We ran DFT (r2SCAN) on CoGdSi$_{2}$ in Cmcm, orthorhombic and found that its maximum local spin magnetic moment μ$_{spin}$ within a sphere is 7.08 μB. When Cu$_{2}$O$_{4}$Pd in C2/m, monoclinic is calculated with r²SCAN+U, the maximum local spin magnetic moment μ$_{spin}$ within a sphere is 0.64 μB. When Ta$_{2}$Te$_{4}$Ti in C2/m, monoclinic is calculated with DFT (r2SCAN), the maximum local spin magnetic moment μ$_{spin}$ within a sphere is 1.21 μB. We ran DFT (r2SCAN) on La$_{5}$O$_{12}$Ta$_{2}$ in C2/m, monoclinic and found that its maximum local spin magnetic moment μ$_{spin}$ within a sphere is 0.16 μB. We ran DFT (r2SCAN) on H$_{3}$MnRb in P6$_{3}$/mmc, hexagonal and found that its maximum local spin magnetic moment μ$_{spin}$ within a sphere is 3.54 μB and its stabilization energy of the best altermagnetic state over the best competing magnetic state is -43 meV per magnetic atom. We ran DFT (r2SCAN) on CoFe$_{3}$V$_{12}$ in Pmmm, orthorhombic and found that its maximum local spin magnetic moment μ$_{spin}$ within a sphere is 1.59 μB. We ran DFT (r2SCAN) on F$_{12}$Hg$_{3}$Rb$_{2}$Zn in R-3m, rhombohedral and found that its maximum local spin magnetic moment μ$_{spin}$ within a sphere is 0.16 μB. When CuCo(SO4)2 in P21/c is calculated with r²SCAN+U, the maximum local spin magnetic moment μ$_{spin}$ within a sphere is 2.61 μB, the splitting between spin-up and spin-down bands averaged over the top 1 eV of filled states is 0.020 eV, the mean spin splitting ⟨ΔE$_{s}$⟩ of the empty bands (lowest 1 eV) is 0.002 eV and the stabilization energy of the best altermagnetic state over the best competing magnetic state is 3.1 meV per magnetic atom. We ran r²SCAN+U on C$_{2}$Fe$_{2}$Li$_{5}$O$_{14}$P$_{2}$ in P1, triclinic and found that its maximum local spin magnetic moment μ$_{spin}$ within a sphere is 3.99 μB. We ran r²SCAN+rVV10 on As$_{6}$Ce$_{2}$Sr$_{3}$U in C2/m, monoclinic and found that its maximum local spin magnetic moment μ$_{spin}$ within a sphere is 1.63 μB. We ran r²SCAN+U+rVV10 on F$_{4}$Mn in Cmce, orthorhombic and found that its maximum local spin magnetic moment μ$_{spin}$ within a sphere is 2.35 μB, its splitting between spin-up and spin-down bands averaged over the top 1 eV of filled states is 0.019 eV, its mean spin splitting ⟨ΔE$_{s}$⟩ of the empty bands (lowest 1 eV) is 0.002 eV and its stabilization energy of the best altermagnetic state over the best competing magnetic state is -0.1 meV per magnetic atom. We ran DFT (r2SCAN) on B$_{2}$Co$_{3}$Y in P6/mmm, hexagonal and found that its maximum local spin magnetic moment μ$_{spin}$ within a sphere is 0.62 μB.